DFT results

Ba1 S4 Sr1 V1 [#11]
functional: r2SCAN+rVV10
volume: 25.9 Å^3/atom

Cr1 I8 Mg3 [#12]
functional: r2SCAN+U+rVV10
calculated band gap: 0.31 eV

O7 Rh1 Sr3 Ti1 [#107]
functional: HSE06
calculated band gap: 0.00 eV

Cl8 Fr3 Pu2 [#2]
functional: r2SCAN+U
magnetization M: 0.85 μB per atom

Mn2 P1 Pd8 [#71]
functional: r2SCAN
unscreened plasma frequency: 3.37 eV
root-mean-square Fermi velocity: 4.52 ×10⁵ m/s
ρ·λ: 20.8 ×10⁻¹⁶ Ω m²
minimum plasma energy ħω_p: 2.56 eV
maximum Drude plasma frequency: 3.88 eV
resistivity–mean free path product along the best axis: 15.9 ×10⁻¹⁶ Ω m²

Cd1 Mg14 O16 Zn1 [#123]
functional: r2SCAN
electron DOS mass mde: 0.35 m_e
NC (300 K): 5.3e+18 cm⁻³
energy distance from the lowest conduction band to the next: 2.02 eV
effective mass of holes: 1.4 m_e
hole density-of-states effective mass: 2.2 m_e
effective density of states in the valence band at 300 K: 8.5e+19 cm⁻³

La2 P1 S1 [#123]
functional: r2SCAN+rVV10
incompressibility: 84 GPa

C9H10AgNO3 [#4]
functional: r2SCAN+rVV10
electron DOS mass mde: 3.6 m_e
NC (300 K): 1.7e+20 cm⁻³
energy distance from the lowest conduction band to the next: 0.00 eV
effective mass of holes: 2.3 m_e
hole density-of-states effective mass: 2.2 m_e
effective density of states in the valence band at 300 K: 8.2e+19 cm⁻³

O2 S22 Sr6 V9 [#2]
functional: HSE06
calculated band gap: 1.02 eV

Ge2 O7 Pr2 [#1]
functional: r2SCAN
energy separation between the two highest valence bands: 0.02 eV

Li1 O12 P4 Sm1 [#15]
functional: r2SCAN shifted to the HSE06 gap
refractive index extrapolated to infinite wavelength: 1.61
optical dielectric constant: 2.58
index of refraction at 589 nm: 1.62
optical anisotropy Δn in the long-wavelength limit: 0.028
589 nm birefringence: 0.029
Abbe number (νd): 80

Ca1 Ga6 Sc2 [#71]
functional: r2SCAN
heat of formation: -0.57 eV/atom

S14 Si2 Y6 Zn1 [#143]
functional: r2SCAN
principal EFG component Vzz at the Zn site: 0.132 ×10²¹ V/m²
ηQ(Zn): 0.00
magnitude of e²qQ/h at the Zn site: 0.390 MHz
highest zero-field quadrupole resonance frequency of the Zn nuclei: 0.117 MHz

C1 P1 Ru2 Sm1 [#63], ruthenium-99 Mössbauer spectra
functional: r2SCAN
ruthenium isomer shift referenced to metallic ruthenium: -0.27 mm/s
quadrupolar coupling constant at the Ru nucleus: 0.38 mm/s
principal EFG component Vzz at the Ru site: 4.92 ×10²¹ V/m²
ηQ(Ru): 0.85

YbCo2Ge2 [I4/mmm]
functional: r2SCAN
unscreened plasma frequency: 3.10 eV
root-mean-square Fermi velocity: 3.11 ×10⁵ m/s
ρ·λ: 16.8 ×10⁻¹⁶ Ω m²
minimum plasma energy ħω_p: 2.91 eV
maximum Drude plasma frequency: 3.43 eV
resistivity–mean free path product along the best axis: 14.2 ×10⁻¹⁶ Ω m²

Ir1 Si2 [#225]
functional: r2SCAN
unscreened plasma frequency: 6.54 eV
root-mean-square Fermi velocity: 8.88 ×10⁵ m/s
ρ·λ: 10.6 ×10⁻¹⁶ Ω m²

Ga2 Y1 [#191]
functional: r2SCAN
interband contribution to ε2 at 0.5 eV: 8.8
interband contribution to ε2 at 0.75 eV: 9.2
interband contribution to ε2 at 1 eV: 7.8
interband contribution to ε2 at 1.25 eV: 11
interband contribution to ε2 at 1.5 eV: 17
interband contribution to ε2 at 2 eV: 14

Cu4 Ga8 Yb1 [#139]
functional: r2SCAN
unscreened Drude plasma frequency ħω_p: 5.26 eV
energy of the lowest plasmon mode: 14.74 eV
plasmonic FOM (−Re ε/Im ε) at 633 nm: 0.49
percentage of solar radiation absorbed by an opaque slab: 27 %
VLT (10 nm film): 11 %
spectral extent of optical hyperbolicity: 0.00 eV

Ga1 Mg2 Zn2 [#71]
functional: r2SCAN
incompressibility: 63 GPa

CsKIn2Cl4 [P2/m]
functional: r2SCAN+SOC
SOC-induced valence-band spin splitting: 0.00 meV
linear-in-k valence-band spin-splitting parameter: 0.00 eV Å
magnitude of the conduction-band spin splitting: 0.00 meV
CB spin-splitting coefficient α: 0.00 eV Å

As2 Cl8 Rb1 [#12]
functional: r2SCAN+rVV10 shifted to the HSE06 gap
refractive index at 589 nm in a direction 47° from the a axis: 0.04
refractive index at 36° from [001] at a wavelength of 589 nm: 1.80
index of refraction along b at a wavelength of 589 nm: 1.88

UOBr4 [I4/m]
functional: r2SCAN+rVV10
E above hull: 9 meV/atom
cohesive energy of the solid: 4.15 eV/atom
D_calc: 5.25 g/cm³
formation energy E_f calculated with spin–orbit coupling (SOC): -1.727 eV/atom

Cs2 I4 Se1 [#139]
functional: r2SCAN+rVV10
modulus of rigidity: 5.7 GPa
Young's modulus of elasticity: 14.2 GPa
transverse contraction ratio: 0.25
D_calc: 4.07 g/cm³
bulk modulus under hydrostatic loading: 9.7 GPa
universal anisotropy index (5G_V/GR + KV/KR − 6): 0.28

B4 Fe1 Sm1 [#55]
functional: r2SCAN
interband contribution to ε2 at 3 eV: 11
interband contribution to ε2 at 5 eV: 9.1

Zn6InGa2 [P4/mmm]
functional: r2SCAN
mean Bader charge on zinc atoms: 0.01 e
mean Bader charge on indium atoms: 0.37 e
mean Bader charge on gallium atoms: -0.21 e

As1 Sc6 Se3 [#11]
functional: r2SCAN
unscreened plasma frequency: 1.54 eV
root-mean-square Fermi velocity: 2.02 ×10⁵ m/s
ρ·λ: 45.1 ×10⁻¹⁶ Ω m²
minimum plasma energy ħω_p: 1.32 eV
maximum Drude plasma frequency: 1.73 eV
resistivity–mean free path product along the best axis: 36.2 ×10⁻¹⁶ Ω m²

La3Cu4Ga2 [C2/m]
functional: r2SCAN
heat of formation: -0.36 eV/atom

B2 Hf4 In1 Sn1 [#187]
functional: r2SCAN
volume: 18.8 Å^3/atom

Nb2V3Si4 [P21/c]
functional: r2SCAN
N_4d(EF) of Nb in states/(eV·Nb atom): 0.81
N_3d(EF) of V in states/(eV·V atom): 1.30
N_3p(EF) of Si in states/(eV·Si atom): 0.085

Hf3 Nb1 Zn4 [#123]
functional: r2SCAN
mean Bader charge on hafnium atoms: 1.11 e
mean Bader charge on niobium atoms: 0.51 e
mean Bader charge on zinc atoms: -0.96 e

C4H10N4Na2O7 [#2]
functional: r2SCAN+rVV10
modulus of rigidity: 8.6 GPa
Young's modulus of elasticity: 22.9 GPa
transverse contraction ratio: 0.33
D_calc: 1.80 g/cm³
bulk modulus under hydrostatic loading: 22.4 GPa
universal anisotropy index (5G_V/GR + KV/KR − 6): 3.0

K2 O6 Pa1 W1 [#225]
functional: r2SCAN
lightness (L*): 33
CIE a*: -1
b*: -8
C* (CIELAB color): 8